Calculated properties

| compound | symmetry | method | result |
|---|---|---|---|
| ilmenite-type LiTaO₃ | - | r2SCAN meta-GGA | electron effective mass in the ab plane 3.1 m0; effective mass of electrons along the crystallographic c axis 11 m0 |
| trigonal BaSrVF₆ | P3̄1c, No. 163 | r2SCAN+U | electron effective mass in the ab plane 0.57 m0; effective mass of electrons along the crystallographic c axis 0.54 m0 |
| monoclinic Tl₃TcF₇ | Cm, No. 8 | r2SCAN+rVV10 | electron effective mass me* at 2° from c 26 m0; conduction-band effective mass 2° off the bc-plane normal 29 m0; electron mass parallel to the b-axis 33 m0 |
| NaYbSiO4 | Pnma | r2SCAN meta-GGA | electron mass parallel to the b-axis 21 m0 |
| rhombohedral Cs₄La₃CeS₈ | R3̄m, No. 166 | r2SCAN+rVV10 | electron effective mass in the ab plane 0.64 m0; effective mass of electrons along the crystallographic c axis 0.66 m0 |
| tetragonal FrAlH₄ | I4₁/amd, No. 141 | r2SCAN meta-GGA | electron effective mass in the ab plane 0.51 m0; effective mass of electrons along the crystallographic c axis 1.3 m0 |
| dittmarite-type KMgPO₄·H₂O | - | r2SCAN meta-GGA | a-axis electron effective mass 0.47 m0; effective mass of electrons along the crystallographic c axis 0.48 m0; electron mass parallel to the b-axis 0.50 m0 |
| rhombohedral Cs₂TlRh₃F₁₂ | R3̄m, No. 166 | r2SCAN meta-GGA | electron effective mass in the ab plane 3.1 m0 |